DFT results

Calculations on In2Pd2O7 pyrochlore with HSE06 yield a calculated least direct gap of 3.36 eV.